First-principles data

PH2 adsorbed on Ir(111) by rev-vdW-DF2 → shortest P–Ir bond length between adsorbate and surface 2.28 Å, P–H bond length in the adsorbate 1.42 Å